Simulation summary

BiOF (P3m1, No. 156) by HSE06+D3 -> calculated smallest direct gap 4.004 eV [experimental value: BiOF (P4/nmm): band gap = 3.4 eV]
Ir4Sb4Se3S (R3, No. 146) by PET-OMAD-S (machine-learned potential) -> formation energy -0.48 eV per atom